Simulation summary

Within r2SCAN, HgZn4S2Te3 (R3m) is found to have a cell parameter a of 4.178 angstrom, a unit cell dimension c of 51.74 angstrom, a theoretical density of 5.790 g cm⁻³, an avg. NN distance r_NN of 2.488 angstrom and a min. internuclear distance of 2.323 angstrom.
Within SevenNet-l3i5 (machine-learned potential), germanium incorporated on the aluminum sublattice in RuFeAl2 (Fm-3m) (1 in 16) is found to have a substitution energy of 0.46 eV.
Pt12HfIn7 (P3m1) (far pair) was studied in r2SCAN+D3(BJ)-ATM+SOC, where its near-Fermi-level density of states (DOS, window half-width ≈ 0.4 eV) equals 0.254 states/eV per atom.
A neutral indium vacancy (next to 2 Zn) in Sr2ZnIn2 (C2/m) (30-atom cell, from the pure elements) was studied in r2SCAN+SOC (remark: doubtful: it includes the strain energy of another functional's geometry), where its defect formation energy equals 1.41 eV.
Platinum incorporated on the tin sublattice in Cu2HgSnS4 (I-42m) (1 in 5) was studied in PBEsol, where its substitution energy equals 1.50 eV.
Within r2SCAN, rock-salt SrO (Fm-3m) is found to have a cell parameter a of 5.169 angstrom. Measurements on it find a = 5.156 Å (cubic).
Within r2SCAN, ruthenium incorporated on the iridium sublattice in TiFeIrGa (F-43m) (1 in 8) is found to have a cell parameter a of 5.952 angstrom, an average nearest-neighbor distance at the 8-coordinate dopant site of 2.554 angstrom and a per-atom volume change ΔV/V_0 of -0.193 %.
Within r2SCAN, Ni substituting for S (site 2 of 3) in TiS3 (P21/m) (16.7% Ni) is found to have a calculated HOMO-LUMO gap of 0.000 eV.
A neutral scandium vacancy in Sr2ScPt4Zn3 (P-4m2) (40-atom cell) was studied in HSE06, where its near-Fermi-level density of states (DOS, window half-width ≈ 0.4 eV) equals 0.310 states/eV per atom.
Within rVV10, a (0001)-oriented film of Ba2NiF6 (about 9 Å thick (on the ordered crystal's own axes), with Sr for the outermost Ba) is found to have an E_vac − E_VBM of 4.93 eV.
Aluminum incorporated on the tin sublattice in Mg6GaSn (P4/mmm) (1 in 8) was studied in PBEsol, where its substitution energy equals 0.68 eV.
TiNb2Ru3 (P4/mmm) was studied in r2SCAN+SOC (remark: doubtful: it includes the strain energy of another functional's geometry), where its heat of formation equals -0.44 eV atom⁻¹.
Within PET-OMat-S (machine-learned potential), a neutral C interstitial in Ti4SbN2S (P-6m2) (32-atom cell, from the pure elements) is found to have a defect formation energy of 3.23 eV.
Within PBEsol, a neutral cobalt vacancy in RuCo2CuAl4 (R-3m) (32-atom cell) is found to have a near-Fermi-level density of states (DOS, window half-width ≈ 0.4 eV) of 0.500 states/eV per atom.
Within r2SCAN+SOC, Sr5SSe4 (I4/mmm) is found to have an orientationally averaged effective hole mass (harmonic average) of 0.478 m_e.
Within PBEsol, a (11-20)-oriented Fe3CoNi3 surface (R3m) (3.7 Å film) is found to have a work function φ of 4.40 eV.
A neutral copper vacancy (site 2 of 4) in Mg3YCu8 (Cm) (36-atom cell) was studied in r2SCAN, where its mean radial displacement of the defect's first coordination shell (positive outward) equals -0.025 angstrom and its maximum change in position of a host atom equals 0.045 angstrom.
a (001)-oriented Zn2ZrGe2 surface (Cmcm) (9.5 Å film) was studied in PBEsol, where its work function φ equals 4.46 eV.
Within PBEsol, a (110)-oriented WPd4Au surface (Pmmm) (4.5 Å film) (remark: doubtful: the average over energy may be far from the value at the Fermi level itself, and can even change the other way) is found to have a near-Fermi-level density of states (DOS, window half-width ≈ 0.2 eV) of 0.647 states/eV per atom.
Within vdW-DF2, PdNi3 (R-3m) is found to have a near-Fermi-level density of states (DOS, window half-width ≈ 0.2 eV) of 1.556 states/eV per atom, a mean Fermi velocity ⟨v_F⟩ of 2.560 10⁵ m/s, a spin polarization P close to the Fermi level of -74.27 % and a largest atomic spin magnetic moment of 0.652 μB.
Within PET-MAD-S 1.6 (machine-learned potential), LaW8C9 (R3m) (far pair) is found to have an energy of the pair relative to the two isolated defects of 0.058 eV.
Copper incorporated on the tantalum sublattice (site 2 of 2) in 4H(b)-TaSe2 (1 in 12) was studied in HSE03, where its near-Fermi-level density of states (DOS, window half-width ≈ 0.4 eV) equals 0.462 states/eV per atom.
NbVSe4 (C2/m) was studied in r2SCAN+D3(BJ), where its magnetic moment equals 0.33 μ_B/atom.
Within HSE06, a (10-10)-oriented SrSn2Se3 surface (P-3m1) (14.8 Å film) (remark: doubtful: it includes the strain energy of another functional's geometry) is found to have a surface energy σ of 0.35 J m⁻².
Within BEEF-vdW, BaCu2Te2 (Pnma) is found to have a calculated E_g (direct) of 0.764 eV.
Within PBEsol, neutral tin on the selenium site (3-fold site) in Cr4SnSe8 (F-43m) (26-atom cell, from the pure elements) is found to have a defect formation energy of 2.24 eV.
Within r2SCAN, a (100)-oriented AuSn5P4 surface (I4/mmm) (7.8 Å film) is found to have an avg. NN distance r_NN of 2.656 angstrom, a slab thickness d between the centres of the outermost atoms of 6.267 angstrom and a min. internuclear distance of 2.619 angstrom.
Within r2SCAN-L, a neutral niobium vacancy (site 4 of 5) in Nb12Pd3In (Pmmm) (32-atom cell, from the pure elements) (remark: doubtful: it includes the strain energy of another functional's geometry) is found to have a defect formation energy of 2.15 eV.
BaNi4O8 (R-3m) was studied in r2SCAN+rVV10 (remark: doubtful: the average over energy may be far from the value at the Fermi level itself, and can even change the other way), where its near-Fermi-level density of states (DOS, window half-width ≈ 0.4 eV) equals 0.400 states/eV per atom and its spin polarization P close to the Fermi level equals 13.60 %.
MoInF6 (R-3) was studied in HSE06, where its calculated largest energy gap near the Fermi level equals 3.338 eV, its calculated HOMO-LUMO gap equals 3.338 eV and its largest atomic spin magnetic moment equals 2.019 μB.
Sulfur incorporated on the selenium sublattice (site 1 of 2) in a sheet of Sb2Se3 (1 in 18) was studied in PBEsol, where its calculated largest energy gap near the Fermi level equals 1.031 eV and its calculated HOMO-LUMO gap equals 1.031 eV.
Within PBEsol, a (100)-oriented La3Mn2N5 surface (Immm) (7.2 Å film) (remark: not the ground state) is found to have a magnetic moment of 0.39 μ_B/atom.